{"formula": "Y4ZnPdAu2Al8", "sg": "Cm", "case": "+3% uniaxial strain along [001]", "xc": "DFT-r2SCAN", "longest Zn–X distance (X = first-shell neighbor) [Å]": 3.145, "mean transverse normal strain [%]": -0.666}
{"formula": "BaHfAs₂ (barium hafnium arsenide)", "sg": "P6₃/mmc", "xc": "SCAN", "remark": "doubtful: it includes the strain energy of another functional's geometry", "ΔH_f [eV atom⁻¹]": -1.18}
{"formula": "Zr-Os-Co compound Zr₂OsCo", "sg": "R3̄m", "case": "-1.5% equibiaxial strain in (110)", "xc": "DFT-PBEsol", "remark": "not the ground state", "mean atomic volume [Å³/atom]": 16.2}
{"formula": "IrAuS₄ (iridium gold sulfide)", "sg": "P2/m", "case": "+1.5% equibiaxial strain in (001)", "xc": "DFT-HSE06", "mean atomic volume [Å³/atom]": 19.3}
{"formula": "ordered LuIn₀.₅Ga₀.₅", "sg": "P4/mmm", "xc": "DFT-HSE06", "mean atomic volume [Å³/atom]": 23.3}
{"formula": "W-Co-Al compound WCo₄Al", "sg": "F4̄3m", "xc": "PBEsol+SOC", "density of electronic states g(E) within roughly 0.2 eV on either side of the Fermi level [states/eV per atom]": 1.323, "highest atom-resolved orbital moment m_L in absolute value [μ_B]": 0.021}
{"formula": "As₂S₂Se", "sg": "R3̄m", "case": "+1.5% equibiaxial strain in (0001)", "xc": "DFT-r2SCAN", "harmonic mean of the directional hole effective masses [m₀]": 0.589}
{"formula": "In₅GaSb₅As", "sg": "P3m1", "case": "+0.75% equibiaxial strain in (0001)", "xc": "PET-OMAD-S+D3(BJ) (machine-learned potential)", "energy difference ΔE with respect to the unstrained lattice [meV atom⁻¹]": 1.022, "⟨σ_∥⟩ (tension positive) [GPa]": 0.697}
{"formula": "Ru-Rh-Co compound Ru₃RhCo₆", "sg": "P3m1", "case": "uniaxial strain ε = +4.5% along [11̄00]", "xc": "DFT-PBEsol", "density of electronic states g(E) within roughly 0.2 eV on either side of the Fermi level [states/eV per atom]": 1.098, "degree of spin polarisation around E_F [%]": -10.75, "largest on-site spin moment [μ_B]": 1.686, "energy difference ΔE with respect to the unstrained lattice [meV atom⁻¹]": 32.95, "uniaxial stress (+ tensile, − compressive) [GPa]": 15.17}
{"formula": "Cs₃SbO₄", "sg": "Imm2", "xc": "DFT-HSE06", "calculated minimum direct band gap [eV]": 4.395}
{"formula": "Sc-Pt-Mn compound Sc₃PtMn₂", "sg": "P4/mmm", "xc": "optB88-vdW+SOC", "density of electronic states g(E) within roughly 0.2 eV on either side of the Fermi level [states/eV per atom]": 1.362, "largest on-site spin moment [μ_B]": 2.955, "highest atom-resolved orbital moment m_L in absolute value [μ_B]": 0.022}
{"formula": "HfZr₂O (hafnium zirconium oxide)", "sg": "C2", "case": "6 GPa", "xc": "DFT-r2SCAN", "mean atomic volume [Å³/atom]": 17.0}
{"formula": "Y-Co-Sn compound Y₃Co₃Sn", "sg": "Cmcm", "xc": "DFT (LDA)", "density of electronic states g(E) within roughly 0.4 eV on either side of the Fermi level [states/eV per atom]": 1.022, "degree of spin polarisation around E_F [%]": -17.23, "largest on-site spin moment [μ_B]": 0.828}
{"formula": "MgTi₃C (magnesium titanium carbide)", "sg": "Pm3̄m", "xc": "PET-MAD-S 1.6 (machine-learned potential)", "remark": "without LO-TO splitting", "top zone-centre optical mode [cm^-1]": 598}
{"formula": "Cd-Au-Zn compound Cd₂AuZn₃", "sg": "R3̄m", "case": "+2% equibiaxial strain in (0001)", "xc": "vdW-DF", "density of electronic states g(E) within roughly 0.2 eV on either side of the Fermi level [states/eV per atom]": 0.237}
{"formula": "Au₂GeSe₃", "sg": "Cmc2₁", "case": "+1.5% equibiaxial strain in (100)", "xc": "mTASK", "harmonic mean of the directional hole effective masses [m₀]": 0.844}
{"formula": "LiAgC₂ (lithium silver carbide)", "sg": "P6̄m2", "case": "+1.5% equibiaxial strain in (0001)", "xc": "DFT-HSE06", "mean atomic volume [Å³/atom]": 17.4}
{"formula": "C₅H₆N₂O₅", "sg": "P1̄", "case": "3 GPa", "xc": "DD-RSH-CAM", "calculated minimum direct band gap [eV]": 5.035}
{"formula": "Hf₂Ni₂AlAs (hafnium nickel aluminum arsenide)", "sg": "I4̄2d", "case": "uniaxial strain ε = -1% along [001]", "xc": "DFT-PBEsol", "harmonic mean of the directional hole effective masses [m₀]": 0.482, "energy difference ΔE with respect to the unstrained lattice [meV atom⁻¹]": 1.072, "uniaxial stress (+ tensile, − compressive) [GPa]": -2.105}
{"formula": "CsInVCl₆ (cesium indium vanadium chloride)", "sg": "P312", "case": "moments aligned in the same direction", "xc": "LDA+U", "largest on-site spin moment [μ_B]": 2.376}
{"formula": "W-Au compound WAu₃", "sg": "P6₃/mmc", "xc": "DFT-PBEsol", "ΔH_f [eV atom⁻¹]": 0.48}
{"formula": "ordered ScAgCuIn₀.₅Ga₀.₅", "sg": "P4̄m2", "xc": "PET-MAD-S 1.6 (machine-learned potential)", "mean atomic volume [Å³/atom]": 16.9}
{"formula": "Al2SeSCl2", "sg": "Pm", "case": "-2.4% uniaxial strain along [010]", "xc": "r2SCAN+D4", "harmonic mean of the directional hole effective masses [m₀]": 0.709, "median energy of optical excitations [eV]": 8.123}
{"formula": "montroydite (HgO)", "case": "-2.4% equibiaxial strain in (010)", "xc": "GLLB-SC", "remark": "doubtful", "harmonic mean of the directional hole effective masses [m₀]": 1.483}
{"formula": "Ga₄Se₃S₂", "sg": "C2/m", "xc": "PET-OMat-S (machine-learned potential)", "remark": "without LO-TO splitting", "top zone-centre optical mode [cm^-1]": 281}
{"formula": "CuIn₅S₄Se₄", "sg": "P4̄2m", "xc": "DFT-r2SCAN", "bulk modulus B [GPa]": 36}
{"formula": "Ca2Cu3AlGe4", "sg": "P-4m2", "xc": "PET-OMat-S (machine-learned potential)", "elastic stiffness constant C44 [GPa]": 39.15, "polycrystalline Poisson's ratio ν (Hill average)": 0.293, "polycrystalline longitudinal sound velocity [km/s]": 4.745, "polycrystalline transverse sound velocity [km/s]": 2.566, "elastic-constant Debye temperature T_D [K]": 324.9}
{"formula": "Ca3Au2Zn2Sb4", "sg": "P-3m1", "case": "+2.4% biaxial strain in the (0001) plane, other dimensions held", "xc": "DFT-r2SCAN", "average nearest-neighbor distance [Å]": 2.903, "d_min(Sb–first shell) [Å]": 2.717, "longest Sb–X distance (X = first-shell neighbor) [Å]": 2.801}
{"formula": "Ba₂HfS₄ (barium hafnium sulfide)", "sg": "Pbam", "xc": "DD-RSH-CAM", "calculated minimum direct band gap [eV]": 2.745}
{"formula": "PbCdSnTe₃ (lead cadmium tin telluride)", "sg": "P3m1", "xc": "DFT-r2SCAN", "ΔH_f [eV atom⁻¹]": -0.39}
{"formula": "Ir-Au compound Ir₃Au", "sg": "P4/mmm", "xc": "PET-OMat-S (machine-learned potential)", "isotropic shear modulus μ (Hill approximation) [GPa]": 104.5, "aggregate Young's modulus Y (VRH) [GPa]": 275.5, "energy per atom referenced to the I4/mmm structure [meV atom⁻¹]": -135.6, "polycrystalline Poisson's ratio ν (Hill average)": 0.319, "polycrystalline longitudinal sound velocity [km/s]": 4.329, "polycrystalline transverse sound velocity [km/s]": 2.233}
{"formula": "RuCo6", "sg": "C2/m", "case": "-0.5% biaxial strain in the (100) plane", "xc": "MACE-MPA-0 (machine-learned potential)", "mean atomic volume [Å³/atom]": 11.4}